Simulation summary

At the rMS-RPBEl level, monoclinic RuFeP4 (space group P2/m) ((001)-plane biaxial strain: +2%) shows an energy relative to the unstrained cell of 14.99 meV/atom and a mean in-plane stress, positive in tension of 8.706 GPa.
According to DFT (r2SCAN), pyrochlore lanthanum stannate (under uniaxial strain of +3% in the [110] direction) has an energy relative to the unstrained cell of 8.157 meV/atom and a uniaxial stress, positive in tension of 6.299 GPa.
According to EAM (force field), monoclinic W2Pt2AlCu (space group P2_1/m) (-3% biaxial strain in (001), no Poisson relaxation) has an energy relative to the unstrained cell of 29.46 meV/atom and a mean in-plane stress, positive in tension of -11.13 GPa.
At the DFT-PBEsol level, rhombohedral Pb7S3Se3Te (space group R3m) (+2% biaxial strain in (0001), no Poisson relaxation) shows an energy relative to the unstrained cell of 7.946 meV/atom and a mean in-plane stress, positive in tension of 2.240 GPa.
According to rev-vdW-DF2, gray arsenic (space group R-3m) (+2.4% biaxial strain in (0001), no Poisson relaxation) has an energy relative to the unstrained cell of 12.55 meV/atom and a mean in-plane stress, positive in tension of 3.752 GPa.
According to rVV10, orthorhombic C2H4S2 (space group Pna2_1) (applied [010]–[100] shear of +1.5%) (remark: doubtful: the cell may not be fully relaxed) has an energy relative to the unstrained cell of 0.031 meV/atom.
At the Stillinger-Weber (force field) level, rhombohedral CdHg3Zn3Te7 (space group R3m) ((0001)-plane biaxial strain: -2.4%) shows an energy relative to the unstrained cell of 9.528 meV/atom and a mean in-plane stress, positive in tension of -2.000 GPa.
At the PET-OMat-S+D3(BJ) (machine-learned potential) level, monoclinic Cs4IrS4 (space group C2/m) (under uniaxial strain of +1.5% in the [100] direction) (remark: not the ground state) shows an energy relative to the unstrained cell of 0.544 meV/atom and a uniaxial stress, positive in tension of 0.263 GPa.
According to AM05, chalcopyrite AgAlS2 (space group I-42d) (+1% biaxial strain in the (100) plane) has an energy relative to the unstrained cell of 0.850 meV/atom and a mean in-plane stress, positive in tension of 0.686 GPa.
According to GFN1-xTB (tight binding), Ga5AlP2As4 (space group Pmm2) (+1.8% shear strain between [010] and [001]) has an energy relative to the unstrained cell of 0.784 meV/atom and a shear stress of 0.662 GPa.
At the DFT-PBEsol level, rhombohedral Sn2Ge5Se7 (space group R-3m) ((0001)-plane biaxial strain: +1.5%) shows an energy relative to the unstrained cell of 3.012 meV/atom and a mean in-plane stress, positive in tension of 1.449 GPa.
At the DFT (r2SCAN) level, orthorhombic InGa3Al2N6 (space group C222) ((001)-plane biaxial strain: -1%) shows an energy relative to the unstrained cell of 1.906 meV/atom and a mean in-plane stress, positive in tension of -2.649 GPa.
At the PET-OMAD-S+D3(BJ) (machine-learned potential) level, Cd2Zn4S2TeSe3 (space group Cm) (+1% uniaxial strain along [001]) shows an energy relative to the unstrained cell of 0.438 meV/atom and a uniaxial stress, positive in tension of 0.618 GPa.
According to EAM (force field), hexagonal Zr3PdNiCuAl3 (space group P-6) ((11-20)-plane biaxial strain: +0.75%) has an energy relative to the unstrained cell of 0.460 meV/atom and a mean in-plane stress, positive in tension of 0.562 GPa.
According to DFT (r2SCAN), rhombohedral In6GaN7 (space group R3) (uniaxial [1-100] strain of +2.4%, laterally clamped) has an energy relative to the unstrained cell of 6.120 meV/atom and a uniaxial stress, positive in tension of 5.644 GPa.
According to MACE-MPA-0 (machine-learned potential), tetragonal Co2ZrSi2 (space group I4/mmm) ((100)-plane biaxial strain: +1.5%) has an energy relative to the unstrained cell of 6.811 meV/atom and a mean in-plane stress, positive in tension of 5.153 GPa.
At the PET-OMat-S (machine-learned potential) level, orthorhombic LiMgCu12Al2 (space group Imm2) ((010)-plane biaxial strain: -0.8%) shows an energy relative to the unstrained cell of 1.138 meV/atom and a mean in-plane stress, positive in tension of -1.872 GPa.
According to DFT-PBEsol, M'-type yttrium tantalate (applied [100]–[010] shear of +2.4%) has an energy relative to the unstrained cell of 1.585 meV/atom and a shear stress of 1.749 GPa.
According to DFT-PBEsol, cubic Sc4C3 (space group I-43d) ((001)-plane biaxial strain: +1.5%) has an energy relative to the unstrained cell of 4.297 meV/atom and a mean in-plane stress, positive in tension of 3.446 GPa.
According to DFT (r2SCAN), orthorhombic La4NiO8 (space group Cmmm) (under uniaxial strain of +1% in the [001] direction) has an energy relative to the unstrained cell of 0.519 meV/atom and a uniaxial stress, positive in tension of 1.342 GPa.
According to PET-OMAD-S (machine-learned potential), alpha-magnesium pyrovanadate (space group P2_1/c) (under uniaxial strain of -1% in the [010] direction) has an energy relative to the unstrained cell of 0.473 meV/atom and a uniaxial stress, positive in tension of -1.342 GPa.
At the SevenNet-0 (machine-learned potential) level, Mg6Pd2AlGa (space group Pmm2) (+1% uniaxial strain along [010]) (remark: doubtful: it relaxed to a cell whose proportions differ from the given one's by over 8%) shows an energy relative to the unstrained cell of 0.238 meV/atom and a uniaxial stress, positive in tension of 0.356 GPa.
At the MACE-MPA-0 (machine-learned potential) level, tetragonal Cs2InH5 (space group P4/mmm) (uniaxial [110] strain of +2%, laterally clamped) shows an energy relative to the unstrained cell of 0.619 meV/atom and a uniaxial stress, positive in tension of 0.424 GPa.
According to PET-OMAD-S (machine-learned potential), rhombohedral Pd4Ag (space group R-3m) (uniaxial [11-20] strain of +2%, laterally clamped) has an energy relative to the unstrained cell of 4.085 meV/atom and a uniaxial stress, positive in tension of 4.181 GPa.
According to SevenNet-0 (machine-learned potential), orthorhombic Mg3Pt3Zn2 (space group Immm) ((001)-plane biaxial strain: +0.5%) has an energy relative to the unstrained cell of 0.287 meV/atom and a mean in-plane stress, positive in tension of 0.579 GPa.
According to GFN1-xTB (tight binding), skippenite (Bi2Se2Te) ((11-20)-plane biaxial strain: +4.5%) has an energy relative to the unstrained cell of 15.70 meV/atom and a mean in-plane stress, positive in tension of 1.765 GPa.
According to PET-MAD-S 1.6 (machine-learned potential), rhombohedral LaYSbBi (space group R3m) (under uniaxial strain of -1% in the [11-20] direction) has an energy relative to the unstrained cell of 0.608 meV/atom and a uniaxial stress, positive in tension of -0.562 GPa.
According to PET-MAD-S 1.6 (machine-learned potential), rhombohedral NiCo3Ge3Si (space group R3) (-2.4% biaxial strain in (10-10), no Poisson relaxation) has an energy relative to the unstrained cell of 16.96 meV/atom and a mean in-plane stress, positive in tension of -10.54 GPa.
At the DFT (r2SCAN) level, trigonal BaIrGeO6 (space group P312) ((0001)-plane biaxial strain: +2%) (remark: doubtful) shows an energy relative to the unstrained cell of 8.901 meV/atom.
At the MACE-MPA-0 (machine-learned potential) level, Hf2TiNi4Ge4 (space group Immm) (-0.8% uniaxial strain along [010]) shows an energy relative to the unstrained cell of 0.455 meV/atom and a uniaxial stress, positive in tension of -1.244 GPa.
At the PET-MAD-S 1.6 (machine-learned potential) level, monoclinic Sc4GeSe3 (space group P2/c) ((001)-plane biaxial strain: -2%) shows an energy relative to the unstrained cell of 7.370 meV/atom and a mean in-plane stress, positive in tension of -2.856 GPa.
According to CHGNet 0.3.0 (machine-learned potential), rhombohedral Mn2MoN (space group R3m) (+2% biaxial strain in (11-20), no Poisson relaxation) has an energy relative to the unstrained cell of 9.068 meV/atom and a mean in-plane stress, positive in tension of 6.870 GPa.